DFT results

UAg2Si2 (uranium silver silicide) (space group I4/mmm) was studied in PET-OMat-S (machine-learned potential), where its ΔE_f equals -0.10 eV/atom.
Ba2MnZn2As2O2 (space group I4/mmm) (no spin) was studied in DFT-r2SCAN, where its density of states within about 0.4 eV of the Fermi energy equals 0.529 states/eV per atom.
Within rev-vdW-DF2, La2CI2 (space group P-3m1) (on the lattice of Y2CI2) is found to have a compression modulus of 74 GPa.
intermetallic Ta4Au (space group Fmmm) ((001) biaxial strain, ε = -0.8%) was studied in optB88-vdW, where its calculated E_gap equals 0.00 eV.